DFT results

At the PBEsol level, the band of the skeletal bend at C bonded to three C and Ru (mixed with the C-C stretch of CH2 bonded to two C; rock of CH3 bonded to C; the higher in wavenumber of 2 such; one mode per cell) at the reacting site after the step O-H* + Ru(EtCp)2 → O-Ru(EtCp)* + EtCpH on (0001)-oriented α-Al<sub>2</sub>O<sub>3</sub> with a hydroxylated surface (15.3 bridging OH sites/nm²) (computational cell 1.4 nm² in area) (remark: such values missed their lab check in r2SCAN+rVV10; the product may have lower forms) shows a harmonic frequency ω of 614 cm⁻¹.
According to PBEsol, the band of the symmetric N-H stretch of weakly hydrogen-bonded NH2 bonded to Hf and Si (one mode per cell) at the reacting site after the step N-H* + HfCl4 → N-HfCl3* + HCl on NH<sub>2</sub>/NH-terminated β-Si<sub>3</sub>N<sub>4</sub>(0001) (6.0 NH<sub>2</sub> nm⁻², 6.0 NH nm⁻²) (computational cell 1.5 nm² in area) (remark: such values missed their lab check in r2SCAN+rVV10; the product may have lower forms) has a harmonic frequency ω of 3331 cm⁻¹.